Simulation summary

| Formula | Method | Surface grafting energy [eV per site] |
|---|---|---|
| diamond (111) with mixed Cl/F/H termination (1/3 ML each) under +2.5% strain | PBEsol | 0.805 |